## SrCaO2 [P4/mmm]
SCAN+rVV10 results
calculated lowest direct bandgap: 3.767 eV

## AlB2-type ZrB2 [P6/mmm], +4.5% shear strain between [0001] and [1-100]
optPBE-vdW results
density of states within about 0.2 eV of the Fermi energy: 0.109 states/eV per atom
isotropically averaged Drude plasma energy: 4.335 eV
direction-averaged resistivity scaling figure of merit (ρ0λ): 23.31 10⁻¹⁶ Ω m²
strain energy: 15.85 meV per atom
shear stress component: 10.87 GPa

## rhombohedral MgZn4S4Se [#160], (0001)-plane biaxial strain: +2%
r2SCAN meta-GGA results
remark: without LO-TO splitting
highest phonon wavenumber at q = 0 (without LO–TO splitting): 382 cm^-1

## triclinic RbScC2S4O2 [#2]
r2SCAN meta-GGA results
remark: doubtful: the cell and its end members may not have kept one structure
mixing enthalpy with respect to R-3 RbScC2O6 and R-3 RbScC2S6: 8.473 meV per atom